[r²SCAN] TlSbTe₂ (space group R3̄m): shear modulus = 20 GPa, Young's modulus = 50 GPa
[r²SCAN] BaMn₂P₂ (space group I4/mmm): shear modulus = 36.2 GPa, Young's modulus = 89 GPa
[r²SCAN] Co4SiP3 (space group Pm): shear modulus = 128 GPa, Young's modulus = 320 GPa
[r²SCAN+rVV10] Ba₃Sn₂O₅(OH)₄ (space group C2): shear modulus = 26 GPa, Young's modulus = 68 GPa